Simulation summary

According to GGA-PBE, ordered Sn0.5Ge0.5 [P6_3mc, no. 186] (at 1.5 GPa) has a total DOS at the Fermi energy of 0.017 states/eV per atom. At the optB88-vdW level, 2H-WSe2 [P63/mmc] (-1% biaxial strain in the (0001) plane) shows a lowest optical-branch frequency at the BZ center (negative for an imaginary mode) of 21.40 1/cm. At the GGA-PBE level, Pd6SiGe2 [P3] (+0.8% biaxial strain in the (0001) plane) shows a D(E) averaged from about 0.2 eV below to about 0.2 eV above EF of 0.223 states/eV per atom and an average in-plane stress (σxx + σyy)/2 (tensile > 0) of 0.605 GPa. At the GGA-PBE level, SrZn2Sb2 [P-3m1, no. 164] shows a D(E) averaged from about 0.2 eV below to about 0.2 eV above EF of 0.043 states/eV per atom.